Computed values

[r²SCAN] a-InGaZnO (In:Ga:Zn = 1:3:2), Zn atom (bonded to 4 O; 3.98 Å from the defect) at an O vacancy holding one H (charge -1; as H on metal; the missing O was bonded to 1 In, 1 Ga and 1 Zn; nearest metals Zn at 1.5 Å, Ga at 1.6 Å, In at 2.4 Å, Ga at 3.1 Å and Zn at 3.3 Å) (remark: not checked against measurements; a learned potential made the glass; the structure isn't a minimum in HSE06; metals trap two of the electrons, and in HSE06 such forms are almost never as stable as charge +1; without the cell's charged background, about 0.2 eV higher per unit of positive charge; with the core hole its sign may differ): initial-state Zn 1s binding-energy shift (relative to its element's mean in the defect-free film) = -0.15 eV, initial-state Zn 1s binding-energy shift (relative to the same atom without the defect) = 0.14 eV
[r²SCAN] a-InGaZnO (In:Ga:Zn = 1:2:1), Zn atom (bonded to 4 O; to 5 O without the defect; 2.11 Å from the defect) at an O vacancy (charge 0; the missing O was bonded to 2 Ga and 1 Zn; nearest metals Ga at 1.5 Å, Ga at 1.6 Å, Zn at 2.1 Å, Zn at 3.4 Å and Ga at 3.5 Å) (remark: not checked against measurements; a learned potential made the glass; with the core hole its sign may differ): initial-state Zn 1s binding-energy shift (relative to its element's mean in the defect-free film) = 0.37 eV, initial-state Zn 1s binding-energy shift (relative to the same atom without the defect) = 0.72 eV
[r²SCAN] amorphous In-Zn oxide (In:Zn = 1:3), Zn atom (bonded to 4 O; 3.83 Å from the defect) at an O vacancy (charge 0; the missing O was bonded to 1 In and 3 Zn; nearest metals Zn at 1.6 Å, Zn at 1.8 Å, In at 1.9 Å, Zn at 3.1 Å and Zn at 3.2 Å) (remark: not checked against measurements; a learned potential made the glass; it may ionize in a larger cell; with the core hole its sign may differ): initial-state Zn 1s binding-energy shift (relative to its element's mean in the defect-free film) = 0.18 eV, initial-state Zn 1s binding-energy shift (relative to the same atom without the defect) = -0.11 eV
[r²SCAN] amorphous Ga-Zn-O with Ga:Zn = 1:5, Zn atom (bonded to 4 O; 3.28 Å from the defect) at an O vacancy (charge 0; the missing O was bonded to 2 Ga and 1 Zn; nearest metals Ga at 1.4 Å, Ga at 1.6 Å, Zn at 1.7 Å, Zn at 3.3 Å and Zn at 3.4 Å) (remark: not checked against measurements; a learned potential made the glass; with the core hole its sign may differ): initial-state Zn 1s binding-energy shift (relative to its element's mean in the defect-free film) = -0.14 eV, initial-state Zn 1s binding-energy shift (relative to the same atom without the defect) = -0.15 eV
[r²SCAN] a-InGaZnO4 (low density, 5.53 g/cc), Zn atom (neighbours O at 1.89, 1.99 and 2.00 Å; H at 1.63 Å; nearest metal Zn at 2.77 Å; 1.63 Å from the defect) at interstitial H (charge -1; as H on metal; nearest metals Zn at 1.6 Å, Zn at 1.7 Å, Zn at 2.5 Å, Zn at 2.9 Å and Zn at 3.1 Å) (remark: not checked against measurements; a learned potential made the glass; usually not the lowest form at this charge; includes a lasting rearrangement of the glass; without the cell's charged background, about 0.2 eV higher per unit of positive charge; with the core hole its sign may differ): initial-state Zn 1s binding-energy shift (relative to its element's mean in the defect-free film) = 0.51 eV, initial-state Zn 1s binding-energy shift (relative to the same atom without the defect) = 0.08 eV
[r²SCAN] a-InGaZnO (In:Ga:Zn = 1:1:4), Zn atom (bonded to 5 O; 3.61 Å from the defect) at an O vacancy (charge 0; the missing O was bonded to 1 In, 1 Ga and 1 Zn; nearest metals Ga at 1.4 Å, In at 1.8 Å, Zn at 2.5 Å, In at 3.5 Å and In at 3.5 Å) (remark: not checked against measurements; a learned potential made the glass; with the core hole its sign may differ): initial-state Zn 1s binding-energy shift (relative to its element's mean in the defect-free film) = -0.22 eV, initial-state Zn 1s binding-energy shift (relative to the same atom without the defect) = -0.05 eV
[r²SCAN] amorphous In-Ga-Zn oxide (In:Ga:Zn = 1:1:2), Zn atom (bonded to 5 O; 3.16 Å from the defect) at interstitial H (charge -1; as H on metal; nearest metals In at 1.8 Å, In at 1.9 Å, Zn at 2.2 Å, Zn at 2.9 Å and Zn at 3.2 Å) (remark: not checked against measurements; a learned potential made the glass; usually not the lowest form at this charge; includes a lasting rearrangement of the glass; without the cell's charged background, about 0.2 eV higher per unit of positive charge; with the core hole its sign may differ): initial-state Zn 1s binding-energy shift (relative to its element's mean in the defect-free film) = -0.58 eV, initial-state Zn 1s binding-energy shift (relative to the same atom without the defect) = 0.00 eV
[r²SCAN] a-InGaZnO (In:Ga:Zn = 2:1:3), Zn atom (bonded to 4 O; 3.35 Å from the defect) at interstitial H (charge -1; as H on metal; nearest metals Zn at 1.6 Å, Zn at 1.7 Å, In at 2.9 Å, In at 3.1 Å and Zn at 3.3 Å) (remark: not checked against measurements; a learned potential made the glass; usually not the lowest form at this charge; without the cell's charged background, about 0.2 eV higher per unit of positive charge; with the core hole its sign may differ): initial-state Zn 1s binding-energy shift (relative to its element's mean in the defect-free film) = -0.16 eV, initial-state Zn 1s binding-energy shift (relative to the same atom without the defect) = 0.05 eV
[r²SCAN] a-InGaZnO (In:Ga:Zn = 3:1:2), Zn atom (bonded to 4 O; 2.48 Å from the defect) at interstitial H (charge -1; as H on metal; nearest metals In at 1.7 Å, Zn at 2.4 Å, Zn at 2.4 Å, Zn at 2.5 Å and In at 2.8 Å) (remark: not checked against measurements; a learned potential made the glass; usually not the lowest form at this charge; without the cell's charged background, about 0.2 eV higher per unit of positive charge; with the core hole its sign may differ): initial-state Zn 1s binding-energy shift (relative to its element's mean in the defect-free film) = 0.10 eV, initial-state Zn 1s binding-energy shift (relative to the same atom without the defect) = -0.04 eV
[r²SCAN] amorphous In-Ga-Zn oxide (In:Ga:Zn = 4:2:3), Zn atom (bonded to 4 O; 1.82 Å from the defect) at an O vacancy (charge 0; the missing O was bonded to 3 In and 1 Zn; nearest metals In at 1.8 Å, Zn at 1.8 Å, In at 2.5 Å, In at 3.1 Å and Zn at 3.6 Å) (remark: not checked against measurements; a learned potential made the glass; with the core hole its sign may differ): initial-state Zn 1s binding-energy shift (relative to its element's mean in the defect-free film) = 0.89 eV, initial-state Zn 1s binding-energy shift (relative to the same atom without the defect) = 0.51 eV
[r²SCAN] a-InGaZnO (In:Ga:Zn = 5:1:3), Zn atom (bonded to 4 O; 3.94 Å from the defect) at an O vacancy holding one H (charge +1; as H on metal; the missing O was bonded to 2 In, 1 Ga and 1 Zn; nearest metals Ga at 2.0 Å, In at 2.3 Å, In at 2.5 Å, Zn at 2.5 Å and In at 3.4 Å) (remark: not checked against measurements; a learned potential made the glass; without the cell's charged background, about 0.2 eV higher per unit of positive charge; with the core hole its sign may differ): initial-state Zn 1s binding-energy shift (relative to its element's mean in the defect-free film) = -0.14 eV, initial-state Zn 1s binding-energy shift (relative to the same atom without the defect) = -0.14 eV
[r²SCAN] a-InGaZnO (In:Ga:Zn = 3:2:1), Zn atom (bonded to 5 O; to 4 O without the defect; 3.99 Å from the defect) at an O vacancy holding one H (charge -1; as H on metal; the missing O was bonded to 2 In, 1 Ga and 1 Zn; nearest metals Ga at 2.1 Å, In at 2.1 Å, Zn at 2.4 Å, In at 2.5 Å and In at 3.6 Å) (remark: not checked against measurements; a learned potential made the glass; metals trap two of the electrons, and in HSE06 such forms are almost never as stable as charge +1; includes a lasting rearrangement of the glass; without the cell's charged background, about 0.2 eV higher per unit of positive charge; with the core hole its sign may differ): initial-state Zn 1s binding-energy shift (relative to its element's mean in the defect-free film) = -0.01 eV, initial-state Zn 1s binding-energy shift (relative to the same atom without the defect) = -0.10 eV
[r²SCAN] amorphous In-Zn-O with In:Zn = 1:1, Zn atom (bonded to 4 O; 3.50 Å from the defect) at interstitial H (charge -1; as a hydroxyl; nearest metals Zn at 2.7 Å, In at 2.7 Å, In at 2.8 Å, Zn at 2.8 Å and In at 3.0 Å) (remark: not checked against measurements; a learned potential made the glass; it may ionize in a larger cell; metals trap two of the electrons, and in HSE06 such forms are almost never as stable as charge +1; includes a lasting rearrangement of the glass; without the cell's charged background, about 0.2 eV higher per unit of positive charge; with the core hole its sign may differ): initial-state Zn 1s binding-energy shift (relative to its element's mean in the defect-free film) = 0.31 eV, initial-state Zn 1s binding-energy shift (relative to the same atom without the defect) = 0.27 eV
[r²SCAN] amorphous Ga-Zn-O with Ga:Zn = 1:2, Zn atom (bonded to 4 O; 2.99 Å from the defect) at interstitial H (charge -1; as a hydroxyl; nearest metals Ga at 2.4 Å, Zn at 2.5 Å, Zn at 2.5 Å, Zn at 2.6 Å and Zn at 3.0 Å) (remark: not checked against measurements; a learned potential made the glass; it may ionize in a larger cell; metals trap two of the electrons, and in HSE06 such forms are almost never as stable as charge +1; without the cell's charged background, about 0.2 eV higher per unit of positive charge; with the core hole its sign may differ): initial-state Zn 1s binding-energy shift (relative to its element's mean in the defect-free film) = 0.42 eV, initial-state Zn 1s binding-energy shift (relative to the same atom without the defect) = 0.19 eV
[r²SCAN] a-InGaZnO (In:Ga:Zn = 5:1:6), Zn atom (bonded to 5 O; 2.79 Å from the defect) at interstitial H (charge +1; as a hydroxyl; nearest metals Zn at 2.6 Å, Zn at 2.6 Å, In at 2.6 Å, Zn at 2.8 Å and Zn at 2.8 Å) (remark: not checked against measurements; a learned potential made the glass; includes a lasting rearrangement of the glass; without the cell's charged background, about 0.2 eV higher per unit of positive charge; with the core hole its sign may differ): initial-state Zn 1s binding-energy shift (relative to its element's mean in the defect-free film) = -0.20 eV, initial-state Zn 1s binding-energy shift (relative to the same atom without the defect) = -0.14 eV
[r²SCAN] amorphous In-Ga-Zn oxide (In:Ga:Zn = 1:3:6), Zn atom (bonded to 4 O; 3.17 Å from the defect) at interstitial H (charge +1; as a hydroxyl; nearest metals Zn at 2.4 Å, Zn at 2.5 Å, Zn at 2.6 Å, Zn at 2.8 Å and Zn at 2.9 Å) (remark: not checked against measurements; a learned potential made the glass; includes a lasting rearrangement of the glass; without the cell's charged background, about 0.2 eV higher per unit of positive charge; with the core hole its sign may differ): initial-state Zn 1s binding-energy shift (relative to its element's mean in the defect-free film) = 0.52 eV, initial-state Zn 1s binding-energy shift (relative to the same atom without the defect) = 0.03 eV